compound & symmetry & case & theory & remark & result \\
\hline
GaIn$_{5}$As$_{5}$Sb & P3m1 & neutral point defect V$_\text{Ga}$, periodic cell with 48 atoms & WC & doubtful & total magnetization of the cell 0.989 Bohr magnetons \\
ZnMg$_{3}$Si$_{4}$N$_{8}$ & R$\bar{3}$m & - & GGA-PBEsol & doubtful: it includes the strain energy of another functional's geometry & E$_{mix}$ (ref. ZnSiN$_{2}$ and MgSiN$_{2}$, both R$\bar{3}$m) -7.189 meV/atom \\
hcp Mn & P63/mmc & (0001) surface, 4.0 Å film & r²SCAN & doubtful & density of states within about 0.2 eV of the Fermi energy 1.223 states/eV per atom \\
Pb$_{3}$S$_{2}$Se & I4/mmm & point defect Bi$_\text{Se}$, substitution level 1/5 & MACE-MPA-0 (machine-learned potential) & - & energy of substitution 2.02 eV \\
IrO$_{2}$ (iridium oxide) & - & neutral point defect V$_\text{Ir}$ in a sheet, periodic cell with 36 atoms & LDA & - & computed E$_{LUMO}$ − E$_{HOMO}$ 0.000 eV \\
MoNb$_{2}$N$_{3}$ & Cmcm & - & LDA & - & frequency of the lowest Γ-point optical mode (negative values denote imaginary frequencies) 190.4 1/cm \\
VTa$_{2}$B$_{6}$ & R$\bar{3}$m & neutral point defect Ta$_\text{V}$, 36 atoms per supercell, pure elements as reference & MACE-MPA-0 (machine-learned potential) & - & formation energy E$_{f}$ 0.08 eV \\
Ga$_{2}$NP (100) & Pmn2$_{1}$ & d$_{slab}$ = 5.2 Å & GGA-PBE & - & electron affinity 3.88 eV \\